{"formula": "YH2Cl (11-20) surface", "sg": "P6/mmm", "case": "11.4 Å thick film", "xc": "PET-MAD-S 1.6 (machine-learned potential)", "surface energy γ [J/m^2]": 0.5}
{"formula": "Ru2ErSi2 (100) surface", "sg": "I4/mmm", "case": "6.2 Å thick film", "xc": "PBEsol", "surface energy γ [J/m^2]": 2.3}
{"formula": "Pt4Ni", "sg": "I4/m", "case": "(110) surface, 8.6 Å film", "xc": "r2SCAN", "surface energy γ [J/m^2]": 2.3}
{"formula": "LaCaSe2 (001) surface", "sg": "I4_1/amd", "case": "11.9 Å thick film", "xc": "PET-OMAD-S (machine-learned potential)", "surface energy γ [J/m^2]": 0.4}
{"formula": "CsH2I (100) surface", "sg": "Pmmn", "case": "10.8 Å thick film", "xc": "PBEsol", "surface energy γ [J/m^2]": 0.1}
{"formula": "InSc3Mg (001) surface", "sg": "Cmcm", "case": "9.3 Å thick film", "xc": "r2SCAN", "surface energy γ [J/m^2]": 1.2}
{"formula": "lanthanum antimonide (LaSb)", "sg": "P4/mmm", "case": "(110) surface, 14.6 Å thick film", "xc": "optB86b-vdW", "surface energy γ [J/m^2]": 0.9}
{"formula": "CuPd6Fe2 (010) surface", "sg": "Fmmm", "case": "10.9 Å thick film", "xc": "optB88-vdW", "remark": "doubtful: it includes the strain energy of another functional's geometry", "surface energy γ [J/m^2]": 1.6}
{"formula": "Cu2AuPd2 (001) surface", "sg": "C2/m", "case": "12.9 Å thick film", "xc": "PBEsol", "surface energy γ [J/m^2]": 1.9}
{"formula": "Ag4Au (110) surface", "sg": "I4/m", "case": "9.1 Å thick film", "xc": "PET-MAD-S 1.6 (machine-learned potential)", "surface energy γ [J/m^2]": 1.1}
{"formula": "Ni3PtCr (100) surface", "sg": "C2/m", "case": "19.0 Å thick film", "xc": "WC", "remark": "doubtful: it includes the strain energy of another functional's geometry", "surface energy γ [J/m^2]": 2.7}
{"formula": "AlInSc (11-20) surface", "sg": "P-6m2", "case": "11.6 Å thick film", "xc": "LDA", "remark": "doubtful: it includes the strain energy of another functional's geometry", "surface energy γ [J/m^2]": 1.1}
{"formula": "AuY5Te4 (001) surface", "sg": "I4/m", "case": "6.1 Å thick film", "xc": "rMS-RPBEl", "remark": "doubtful: it includes the strain energy of another functional's geometry", "surface energy γ [J/m^2]": 0.4}
{"formula": "CuNi3Co2 (0001) surface", "sg": "P-3m1", "case": "6.1 Å thick film", "xc": "SOGGA", "remark": "doubtful: it includes the strain energy of another functional's geometry", "surface energy γ [J/m^2]": 2.2}
{"formula": "In2ZnPd8 (110) surface", "sg": "C2/m", "case": "11.7 Å thick film", "xc": "TM", "remark": "doubtful: it includes the strain energy of another functional's geometry", "surface energy γ [J/m^2]": 1.9}
{"formula": "Ba2Bi2O2Te3", "sg": "C2/m", "case": "(010) surface, 4.3 Å film", "xc": "SevenNet-0 (machine-learned potential)", "surface energy γ [J/m^2]": 0.2}
{"formula": "HfSc2Ge2 (100) surface", "sg": "P4/mbm", "case": "7.1 Å thick film", "xc": "PET-OMAD-S (machine-learned potential)", "surface energy γ [J/m^2]": 1.8}
{"formula": "VTiN (11-20) surface", "sg": "P3m1", "case": "8.7 Å thick film", "xc": "r2SCAN", "remark": "doubtful", "surface energy γ [J/m^2]": 2.9}
{"formula": "PdNb2 (101) surface", "sg": "I4/mcm", "case": "7.9 Å thick film", "xc": "AM05", "remark": "doubtful: it includes the strain energy of another functional's geometry", "surface energy γ [J/m^2]": 2.4}
{"formula": "AlAu2Zr (10-10) surface", "sg": "P6_3/mmc", "case": "11.5 Å thick film", "xc": "EAM (force field)", "surface energy γ [J/m^2]": 1.2}
{"formula": "CsO4Br (001) surface", "sg": "I4_1/amd", "case": "7.4 Å thick film", "xc": "PBEsol", "surface energy γ [J/m^2]": 0.1}
{"formula": "Au5Ag", "sg": "P-62m", "case": "(10-10) surface, 17.2 Å film", "xc": "EAM (force field)", "surface energy γ [J/m^2]": 1.2}
{"formula": "CoFe2Mn (110) surface", "sg": "Pmm2", "case": "7.9 Å thick film", "xc": "r2SCAN", "surface energy γ [J/m^2]": 2.4}
{"formula": "Y3GeTe2 (100) surface", "sg": "Immm", "case": "4.2 Å thick film", "xc": "HISS", "remark": "doubtful: it includes the strain energy of another functional's geometry", "surface energy γ [J/m^2]": 1.0}